DFT results

Crystal  Space group  Functional  Result
KCu4F8  C2/m  r2SCAN+U  mean atoms-in-molecules (AIM) basin volume for K 20.3 Å3; mean atoms-in-molecules (AIM) basin volume for Cu 10.1 Å3; mean atoms-in-molecules (AIM) basin volume for F 14.6 Å3
C₁₀H₉AgF₃N₃O₃S  P-1  r2SCAN+rVV10  mean atoms-in-molecules (AIM) basin volume for Ag 21.4 Å3; mean atoms-in-molecules (AIM) basin volume for C 9.3 Å3; mean atoms-in-molecules (AIM) basin volume for O 17.5 Å3; mean atoms-in-molecules (AIM) basin volume for N 17.7 Å3; mean atoms-in-molecules (AIM) basin volume for H 6.0 Å3; mean atoms-in-molecules (AIM) basin volume for S 4.7 Å3
PaLaN₂Te  I4mm  r²SCAN  mean atoms-in-molecules (AIM) basin volume for La 20.4 Å3; mean atoms-in-molecules (AIM) basin volume for Pa 19.1 Å3; mean atoms-in-molecules (AIM) basin volume for N 13.4 Å3; mean atoms-in-molecules (AIM) basin volume for Te 39.5 Å3
La₄Zn₃Si₅ (lanthanum zinc silicide)  P-6m2  r²SCAN  mean atoms-in-molecules (AIM) basin volume for La 23.1 Å3; mean atoms-in-molecules (AIM) basin volume for Zn 18.9 Å3; mean atoms-in-molecules (AIM) basin volume for Si 23.6 Å3
C₁₀H₈N₂O₂  C2/c  r2SCAN+rVV10  mean atoms-in-molecules (AIM) basin volume for C 10.1 Å3; mean atoms-in-molecules (AIM) basin volume for H 5.6 Å3; mean atoms-in-molecules (AIM) basin volume for O 14.9 Å3; mean atoms-in-molecules (AIM) basin volume for N 9.0 Å3
ZnV₄C₂S  P-6m2  r²SCAN  mean atoms-in-molecules (AIM) basin volume for V 9.0 Å3; mean atoms-in-molecules (AIM) basin volume for Zn 18.1 Å3; mean atoms-in-molecules (AIM) basin volume for C 11.0 Å3; mean atoms-in-molecules (AIM) basin volume for S 15.9 Å3
La₅Ni₂Si (lanthanum nickel silicide)  I4/mcm  r²SCAN  mean atoms-in-molecules (AIM) basin volume for La 26.0 Å3; mean atoms-in-molecules (AIM) basin volume for Ni 23.6 Å3; mean atoms-in-molecules (AIM) basin volume for Si 33.9 Å3
intermetallic Ba₂Mg₃Zn₆  Cmmm  r²SCAN  mean atoms-in-molecules (AIM) basin volume for Ba 29.9 Å3; mean atoms-in-molecules (AIM) basin volume for Mg 12.1 Å3; mean atoms-in-molecules (AIM) basin volume for Zn 30.2 Å3
Co3Pd5  Cmmm  r²SCAN  mean atoms-in-molecules (AIM) basin volume for Co 11.1 Å3; mean atoms-in-molecules (AIM) basin volume for Pd 15.3 Å3
intermetallic WPt  Pmma  r²SCAN  mean atoms-in-molecules (AIM) basin volume for W 13.6 Å3; mean atoms-in-molecules (AIM) basin volume for Pt 16.9 Å3
C₁₅H₁₄BrNO₂  P-1  r2SCAN+rVV10  mean atoms-in-molecules (AIM) basin volume for C 9.9 Å3; mean atoms-in-molecules (AIM) basin volume for H 6.0 Å3; mean atoms-in-molecules (AIM) basin volume for O 15.3 Å3; mean atoms-in-molecules (AIM) basin volume for N 13.1 Å3; mean atoms-in-molecules (AIM) basin volume for Br 36.0 Å3
ordered Mg₀.₅Zn₀.₅Te  Pmn2₁  r2SCAN+rVV10  mean atoms-in-molecules (AIM) basin volume for Mg 7.5 Å3; mean atoms-in-molecules (AIM) basin volume for Zn 17.1 Å3; mean atoms-in-molecules (AIM) basin volume for Te 49.0 Å3
Fr₂BeSe₂ (francium beryllium selenide)  C2/m  r2SCAN+rVV10  mean atoms-in-molecules (AIM) basin volume for Fr 47.5 Å3; mean atoms-in-molecules (AIM) basin volume for Be 3.0 Å3; mean atoms-in-molecules (AIM) basin volume for Se 48.1 Å3
intermetallic LaRh₂Al₃  P6/mmm  r²SCAN  mean atoms-in-molecules (AIM) basin volume for La 21.8 Å3; mean atoms-in-molecules (AIM) basin volume for Rh 27.0 Å3; mean atoms-in-molecules (AIM) basin volume for Al 10.8 Å3
Y2RuZn16  R3m  r²SCAN  mean atoms-in-molecules (AIM) basin volume for Y 16.4 Å3; mean atoms-in-molecules (AIM) basin volume for Ru 18.6 Å3; mean atoms-in-molecules (AIM) basin volume for Zn 15.1 Å3
intermetallic Ca₃In₄Sn  Cmcm  r²SCAN  mean atoms-in-molecules (AIM) basin volume for Ca 16.4 Å3; mean atoms-in-molecules (AIM) basin volume for In 32.5 Å3; mean atoms-in-molecules (AIM) basin volume for Sn 46.8 Å3